Simulation summary

| Formula | Space group | Case | Theory | Remark | Surface energy [J/m2] |
|---|---|---|---|---|---|
| CuAg3 | R-3m | (10-10) surface, 8.1 Å film | PET-OMat-S (machine-learned potential) | - | 0.84 |
| Mg2HfZn3 | P4/mmm | (101) surface, 12.0 Å film | r2SCAN | - | 1.36 |
| In2ZnGeN4 | I-42m | (100) surface, 4.8 Å film | PET-OMAD-S (machine-learned potential) | - | 2.40 |
| ZnScMg2 | P4mm | (110) surface, 4.4 Å film | r2SCAN | - | 0.95 |
| Ga3InP3Sb | P3m1 | (11-20) surface, 8.1 Å film | PBEsol | - | 0.52 |
| Fe2YLaCGe2 | Cm | (010) surface, 6.0 Å film | HSE06 | doubtful: it includes the strain energy of another functional's geometry | 1.18 |
| Ga4HgP4Se | R3m | (11-20) surface, 3.9 Å film | PET-OMat-S (machine-learned potential) | - | 0.38 |
| RhCoZnAl | F-43m | (110) surface, 10.3 Å film | SevenNet-l3i5 (machine-learned potential) | - | 1.67 |
| Zr6CuAs2 | P-62m | (10-10) surface, 19.2 Å film | optPBE-vdW | doubtful: it includes the strain energy of another functional's geometry | 1.69 |
| Ti4FeNi | Cmmm | (010) surface, 14.3 Å film | r2SCAN | doubtful | 1.88 |
| FeYF6 | C2/m | (100) surface, 13.1 Å film | HSE06 | doubtful: it includes the strain energy of another functional's geometry | 0.95 |
| CoBa2B2O6 | C2/m | (100) surface, 12.5 Å film | r2SCAN | not the ground state | 0.75 |
| FeMnYSi2 | I-4m2 | (100) surface, 7.7 Å film | r2SCAN | doubtful: it includes the strain energy of another functional's geometry | 2.06 |
| Al3Fe4Ta | P4/mmm | (110) surface, 4.1 Å film | r2SCAN | - | 1.66 |
| Au2Mg4Ca | P42/mnm | (001) surface, 11.1 Å film | vdW-DF-cx | doubtful: it includes the strain energy of another functional's geometry | 1.17 |
| Zr4CoPt | I422 | (100) surface, 6.5 Å film | PET-OMat-S (machine-learned potential) | - | 1.64 |
| Ni8N | Fm-3m | (111) surface, 12.3 Å film | optPBE-vdW | doubtful: it includes the strain energy of another functional's geometry | 1.99 |
| RuZr4 | I4/m | (110) surface, 11.0 Å film | HSEsol | doubtful: it includes the strain energy of another functional's geometry | 1.71 |
| HfPo | Fm-3m | (001) surface, 11.9 Å film | r2SCAN+SOC | doubtful: it includes the strain energy of another functional's geometry | -1.40 |
| MnNb8 | I4/mmm | (100) surface, 9.7 Å film | optB88-vdW | doubtful: it includes the strain energy of another functional's geometry | 2.58 |
| Cu3Ag | P4/nmm | (100) surface, 8.2 Å film | MACE-MPA-0 (machine-learned potential) | - | 1.20 |
| Cu2MoTi3 | P4/mmm | (101) surface, 11.8 Å film | r2SCAN | - | 2.39 |
| Ta5W | Cmmm | (010) surface, 6.9 Å film | r2SCAN | - | 2.65 |
| TiTe | Pnma | (100) surface, 10.1 Å film | r2SCAN | - | 1.41 |